Sn substituting for In (site 1 of 2) in In2GaSb3 [P3m1] (1 in 8) was studied in DFT (PBEsol), where its energy of substitution equals 0.57 eV.
Within PBE+D3(BJ), a Zn-on-Al substitution in Ga₃AlAs₄ (gallium aluminum arsenide) [Pmm2] (substitution level 1/4) (remark: doubtful: it includes the strain energy of another functional's geometry) is found to have an energy of substitution of 0.91 eV.
Within LAK, a Bi-on-Rh substitution in RhPtO₄ (rhodium platinum oxide) [Cmmm] (substitution level 1/4) (remark: doubtful: it includes the strain energy of another functional's geometry) is found to have an energy of substitution of 0.49 eV.
Within PET-OMat-S (machine-learned potential), a Si-on-C substitution in HfNbC₂ (hafnium niobium carbide) [P3m1] (substitution level 1/18) is found to have an energy of substitution of 1.91 eV.
Within DFT (PBEsol), a B-on-C substitution (next to 4 Si) in HfSi₄C₅ [I4̄] (substitution level 1/20) is found to have an energy of substitution of 1.77 eV.
Within SevenNet-0 (machine-learned potential), a Fe-on-Ti substitution in Ti₂ZrCN₂ [I4/mmm] (substitution level 1/10) is found to have an energy of substitution of 3.61 eV.
Within DFT (PBEsol), a Cr-on-Sn substitution (site 1 of 2) in CdZnSn₂O₆ (cadmium zinc tin oxide) [R3] (substitution level 1/8) is found to have an energy of substitution of 0.15 eV.
Within DFT (PBEsol), an In-on-Mg substitution in CaMg₂Bi₂ intermetallic [P3̄m1] (substitution level 1/12) is found to have an energy of substitution of 1.18 eV.
Within MACE-MPA-0 (machine-learned potential), an Al-on-Zn substitution in B2 MnZn [Pm3̄m] (substitution level 1/16) is found to have an energy of substitution of -0.55 eV.
Within DFT-LDA, a Mn-on-Sn substitution in SnGe₅ (tin germanide) [P3m1] (substitution level 1/4) is found to have an energy of substitution of 1.71 eV.
Within SevenNet-0 (machine-learned potential), a Ba-on-K substitution (10-fold site) in K₄HgP₂ (potassium mercury phosphide) [R3̄m] (substitution level 1/16) is found to have an energy of substitution of -1.04 eV.
Within PET-OMat-S (machine-learned potential), an I-on-Te substitution in NiAs-type ZrTe (substitution level 1/18) is found to have an energy of substitution of 1.15 eV.
A Sn-on-Sb substitution in In₃As₂Sb [I4̄m2] (substitution level 1/5) was studied in SevenNet-0+D3(BJ) (machine-learned potential), where its energy of substitution equals 0.31 eV.
Within PET-OMAD-S (machine-learned potential), an As-on-P substitution in BaAl₂P₂ (barium aluminum phosphide) [P6₃/mmc] (substitution level 1/12) is found to have an energy of substitution of 0.13 eV.
Within SevenNet-0 (machine-learned potential), a Se-on-As substitution (site 1 of 2) in Al₃P₂As [P1] (substitution level 1/4) is found to have an energy of substitution of -0.56 eV.
A Cl-on-O substitution in CsO (cesium oxide) [Immm] (substitution level 1/16) was studied in SevenNet-l3i5 (machine-learned potential), where its energy of substitution equals -1.04 eV.
A La-on-Ac substitution in AcN (actinium nitride) [P6₃mc] (substitution level 1/18) was studied in MACE-MPA-0 (machine-learned potential), where its energy of substitution equals -0.45 eV.
Within DFT (PBEsol), a substitutional C atom (site 2 of 2) in Si-XII (substitution level 1/32) (remark: doubtful) is found to have an energy of substitution of 1.38 eV.
Zn substituting for Ga (5-fold site) in YPtGa3 [I-4m2] (1 in 15) was studied in DFT-LDA (remark: doubtful: it includes the strain energy of another functional's geometry), where its energy of substitution equals 0.39 eV.
A Mg-on-Ag substitution in Na₃AgIn₂ intermetallic [Fd3̄m] (substitution level 1/4) was studied in PET-OMat-S (machine-learned potential), where its energy of substitution equals 0.04 eV.
A Cd-on-Mg substitution in Mg₂Al₅ intermetallic [I4/mmm] (substitution level 1/10) was studied in DFT (PBEsol), where its energy of substitution equals 0.16 eV.
Within PET-MAD-S 1.6+D3(BJ) (machine-learned potential), an In-on-Cd substitution (next to 4 Te) in ZnCd₃Se₂Te₂ [P3m1] (substitution level 1/12) is found to have an energy of substitution of 0.23 eV.
Within RPBE, a Bi-on-Ti substitution in ZrTi₂N₃ (zirconium titanium nitride) [C2/m] (substitution level 1/10) (remark: doubtful: it includes the strain energy of another functional's geometry) is found to have an energy of substitution of 7.57 eV.
Within PW91, an As-on-C substitution (site 1 of 3) in moissanite-6H (SiC) (substitution level 1/24) (remark: doubtful: it includes the strain energy of another functional's geometry) is found to have an energy of substitution of 4.17 eV.